Calculated properties

Calculations on aqueous [Al(C3H6NO3)(H2O)4]²⁺ (octahedral, singlet, ligand bound by 1 amine N and 1 carboxyl O, protonated at alcohol O; ligand, in any protonation state: L-serinate) with B3LYP-D4/C-PCM with no outer waters yield an Al–O(carboxyl) bond length of 1.847 Å, an Al–N coordination bond length for the ligand's amine group of 2.012 Å, a shortest Al–O(aqua) bond length of 1.915 Å and a d_max(Al–OH2) of 1.939 Å.
With B3LYP-D4/C-PCM with no outer waters, we obtain for [Al(C6H8N3O2)(H2O)3]2+ in water (octahedral, singlet, ligand bound by 1 amine N, 1 carboxyl O and 1 ring N, protonated at ring N; ligand, in any protonation state: L-histidinate) an Al–O(carboxyl) bond length of 1.864 Å, an Al–N(ring) bond length of 1.979 Å, an Al–N coordination bond length for the ligand's amine group of 2.003 Å, a shortest Al–O(aqua) bond length of 1.920 Å and a d_max(Al–OH2) of 1.955 Å.